Computed values

| compound | system | functional | result |
|---|---|---|---|
| uncovered (-111) face of HfO2 in the monoclinic phase | recoil ejection of O from the surface, kick along the outward normal to the O atom, which has 2 O-Hf bonds to the surface and is outermost, 1.31 nm² cell at 0 K, one trajectory after a recoil of 10.97 eV | r²SCAN molecular dynamics | restoring force on O at 56.59 fs 0.49 eV/Å; restoring force on O at 69.07 fs 0.28 eV/Å |
| bare α-quartz SiO2(0001), closed by siloxane bridges | recoil ejection of O from the surface, kick 25° from the outward normal at a random open azimuth to the O atom, which has 2 O-Si bonds to the surface and is outermost, 1.44 nm² cell at 0 K, one trajectory after a recoil of 11.57 eV | r²SCAN molecular dynamics | restoring force on O at 5.47 fs 6.67 eV/Å; restoring force on O at 11.01 fs 7.40 eV/Å; restoring force on O at 20.35 fs 1.61 eV/Å; restoring force on O at 33.13 fs 0.67 eV/Å; restoring force on O at 50.49 fs 0.02 eV/Å; restoring force on O at 66.17 fs 0.09 eV/Å |